DFT (PBEsol) predicts that MoCrC2 [P63/mmc] has a unit cell dimension a of 2.796 Å and a cell length c of 10.87 Å.

DFT (PBEsol) predicts that a substitutional Mn dopant (MnCu) in fcc copper (substitution level 1/27) has an electronic density of states near the Fermi level (within about 0.4 eV) of 0.334 states/eV per atom, a spin polarization near E<sub>F</sub> of -16.58 %, a net spin magnetic moment per cell of 3.604 Bohr magnetons and a maximum atom-resolved spin moment of 3.453 Bohr magnetons.

PET-OMat-S (machine-learned potential) gives a neutral Cu monovacancy (VCu) (site 4 of 4) in Ag1 Cu7 O4 [C2/m] (36 atoms per supercell, pure elements as reference) a defect formation energy of 0.57 eV.

r2SCAN meta-GGA gives the (100) surface of RuB2 [Pmmn] (10.0 Å film) a specific surface energy of 2.72 J/m².

DFT (PBE) gives the (100) surface plane of Al3 As2 Sb1 [Imm2] (6.2-Å-thick slab) a calculated E<sub>g</sub>^dir of 0.352 eV.

DFT (PBEsol) gives the (11-20) surface of ZnSiCS [R3m] (4.9 Å film) a specific surface energy of 1.28 J/m².

DFT (PBEsol) predicts that P substituting for O in ZnO [P42/mnm] (under +3% of biaxial strain in the (001) plane, 1 in 16) has a unit cell dimension a of 5.693 Å, a cell length c of 3.206 Å, an average distance from the impurity site to the 4 nearest atoms of 2.254 Å and an atomic volume change ΔΩ/Ω<sub>0</sub> of 2.236 %.

DFT (PBEsol) gives Si2 Sn1 [I4/mmm] an electronic density of states near the Fermi level (within about 0.2 eV) of 0.476 states/eV per atom.

vdW-DF-cx predicts that a neutral N monovacancy (VN) (site 2 of 4) in Ge1 N4 Si2 [P2<sub>1</sub>/m] (28-atom simulation cell) (remark: doubtful) has a net spin magnetic moment per cell of 0.500 Bohr magnetons and a maximum atom-resolved spin moment of 0.125 Bohr magnetons.

DFT (PBE) gives Mo2 Ta1 W2 [Fmm2] an E<sub>form</sub> of -0.05 eV atom⁻¹.

HSE06+D3(BJ) predicts that the (10-11) surface of ilmenite-type NaNbO3 [R-3] (8.9 Å film) has an ionization potential of 7.52 eV.

SevenNet-0+D3(BJ) (machine-learned potential) gives H2 Mg2 O3 [P-3m1] a volume per atom of 8.6 A^3/atom.

DFT (PBE) predicts that the (001) surface plane of Cd1 Cl1 S2 Sb1 [Pnma] (12.8-Å-thick slab) has an ionization potential of 5.45 eV.

r2SCAN meta-GGA predicts that Si incorporated on the Ga sublattice (SiGa) (site 6 of 6) in As1 Ga6 Sb5 [Cm] (substitution level 1/18) has a unit cell dimension a of 15.86 Å, a b-axis lattice constant of 4.289 Å, a cell length c of 10.21 Å, an average distance from the impurity site to the 4 nearest atoms of 2.636 Å and an atomic volume change ΔΩ/Ω<sub>0</sub> of 0.273 %.

DFT-LDA gives Mg1 Na2 S1 Se1 [I2<sub>1</sub>2<sub>1</sub>2<sub>1</sub>] an electron effective mass m* of 0.25 m_e.

RPBE+D3 gives Al2 La1 Lu1 O6 [I-42m] an electron effective mass m* of 0.74 m_e.